Computed values

crystal	symmetry	system	functional	computed direct gap Eg,dir [eV]	measured
ordered TiSn0.5Si0.5O4	Pmmm, no. 47	-	HSE06	2.905	-
HfSSe	P3m1, no. 156	-	HSE06@PBE	2.536	-
A-type lanthanum sesquioxide	-	-	GW (G0W0 from PBE)	5.613	La2O3 (C-form, Ia-3): optical gap 5.6 eV (film, onset of strong absorption, UV absorption edge)
LaYO3	P3m1	at 2.5 GPa	GGA-PBE	4.444	-